First-principles data

CuLaNiSi2 (P4/nmm) | PET-OMat-S (machine-learned potential) | G_VRH: 63.86 GPa | VRH Young's modulus: 161.2 GPa | second-order elastic constant C11: 197.7 GPa | second-order elastic constant C12: 55.02 GPa | second-order elastic constant C13: 84.58 GPa | second-order elastic constant C33: 175.0 GPa
AsCa6Cu6P3Sb2 (P-6) | PET-OMAD-S (machine-learned potential) | G_VRH: 46.90 GPa | VRH Young's modulus: 116.1 GPa | frequency of the highest optical mode at Γ in the computed cell: 310.5 cm-1 | enthalpy of mixing ΔH_mix from the P-62m end members Ca3Cu3As2Sb and Ca3Cu3P2Sb: 0.001 meV atom⁻¹ | polycrystalline Poisson's ratio ν (Hill average): 0.237 | aggregate compressional wave velocity V_P: 5.128 km s⁻¹